RPBE on r²SCAN+rVV10 geometries gives a shorted capacitor of polar (Pca21) Hf0.5Zr0.5O2 (111) between Pt(111) electrodes (6 cation planes thick, ordered alloy, fcc Pt strained to fit the film, abrupt single-domain model, polarization counted from cubic fluorite, with 1 O added for each outermost cation at its top interface, polarized away from the top interface) (remark: not checked against measurements; an electrode reconstructed; an energy is sensitive to the k-mesh; an electrode reconstructed in the reference capacitor; includes any change in the interface's reconstruction) an uncorrected reaction energy for adding oxygen to the stoichiometric interface from O2 at 0 K of -0.19 eV per O added.
PBEsol with a finer k-mesh on r²SCAN+rVV10 geometries predicts that the short-circuited Mo(110)/Pca2_1-ZrO2(001)/Mo(110) heterostructure (8 cation planes thick, bcc Mo strained to fit the film, abrupt single-domain model, polarization counted from cubic fluorite, with 1 O added for each outermost cation at its top interface, polarized away from the top interface) (remark: not checked against measurements; an energy is sensitive to the k-mesh; includes any change in the interface's reconstruction) has an uncorrected reaction energy for adding oxygen to the stoichiometric interface from O2 at 0 K of -3.78 eV per O added.
PBEsol on r²SCAN+rVV10 geometries predicts that a short-circuited TaN(111)/Hf0.5Zr0.5O2(001)/TaN(111) capacitor with a polar Pca2_1 film and Ta-terminated electrodes (8 cation planes thick, ordered alloy, rock-salt TaN strained to fit the film, abrupt single-domain model, polarization counted from cubic fluorite, with 1 O added for each outermost cation at its top interface, polarized away from the top interface) (remark: not checked against measurements; an electrode reconstructed in the reference capacitor; includes any change in the interface's reconstruction) has an uncorrected reaction energy for adding oxygen to the stoichiometric interface from O2 at 0 K of -4.79 eV per O added.
LDA on r²SCAN+rVV10 geometries gives the short-circuited W(110)/Pca2_1-ZrO2(001)/W(110) heterostructure (8 cation planes thick, bcc W strained to fit the film, abrupt single-domain model, polarization counted from cubic fluorite, with 1/2 O added for each outermost cation at its top interface, polarized away from the top interface) (remark: not checked against measurements; includes any change in the interface's reconstruction) an uncorrected reaction energy for adding oxygen to the stoichiometric interface from O2 at 0 K of -4.40 eV per O added.